Cs3Pb2CdCl9 (space group P-3m1) | DFT-HSE06 | calculated band gap Eg: 3.6 eV
Ti3AlO (space group Pm-3m) | DFT-r2SCAN | calculated band gap Eg: 0.0 eV
chromium gallium carbide (Cr2GaC) (space group R3m) | DFT-r2SCAN | calculated band gap Eg: 0.0 eV; vs observed: Cr2GaC (Cr2AlC type, P63/mmc): band gap = 0 eV (a metal, no gap)
CeBr2Cl6 (space group C2/c) | DFT-HSE06 | calculated band gap Eg: 1.7 eV
KPb2CeBr8 (space group P2/m) | DFT-HSE06 | calculated band gap Eg: 3.9 eV
Ti3Pt4As4 (space group I-42m) | DFT-HSE06 | calculated band gap Eg: 1.4 eV
Ag2CrF5 (space group Immm) | DFT-HSE06 | calculated band gap Eg: 3.4 eV
Mn3Sn2 (space group R-3m) | DFT-r2SCAN | calculated band gap Eg: 0.0 eV